{"formula": "monoclinic hafnium dioxide", "sg": "No. 14", "case": "magnesium–zirconium defect pair (Mg_{Hf}–Zr_{Hf})", "xc": "PBE0", "binding energy (positive if they attract) (Mg_Hf(0) + Zr_Hf(0) → Mg_Hf–Zr_Hf(0)) [eV]": 0.03, "binding energy (positive if they attract) (Mg_Hf(-2) + Zr_Hf(0) → Mg_Hf–Zr_Hf(-2)) [eV]": 0.06}